CH3CNCH2 adsorbed on Al/Cu-terminated θ-CuAl2(101) by rev-vdW-DF2 -> minimum bond length from adsorbed-species carbon to surface aluminum 2.06 Å, minimum bond length from adsorbed-species nitrogen to surface aluminum 1.99 Å, minimum bond length from adsorbed-species nitrogen to surface copper 2.17 Å, minimum bond length from adsorbed-species carbon to surface copper 2.16 Å, C–H bond length in the adsorbate 1.10 Å, d$_{max}$(C-N) within the adsorbate 1.46 Å
CHNH$_{2}$ on Al-terminated Ni$_{2}$Al$_{3}$(10$\bar{1}$1) by rev-vdW-DF2 -> minimum bond length from adsorbed-species carbon to surface aluminum 2.03 Å, minimum bond length from adsorbed-species nitrogen to surface aluminum 2.08 Å, C–H bond length in the adsorbate 1.10 Å, C–N bond length in the adsorbate 1.53 Å, N–H bond length in the adsorbate 1.03 Å